formula  space group  case  theory  −ΔE_rxn for O₂ uptake [eV per molecule]  relative mass taken up as O₂ in the first step [%]
tetragonal AlRe₅V₃W  I4/mmm  species: O2  r2SCAN  10.18  0.6
monoclinic Ge₈Hf₅Sc₃Se₂₄Y  Cm  species: O2  r2SCAN+D4  7.79  3.6
orthorhombic GaGePt₂  Pmc2₁  species: O2  r2SCAN  5.35  4.5
orthorhombic Ir₂Nb₃Pt₆W  Pmm2  species: O2  r2SCAN  7.24  1.1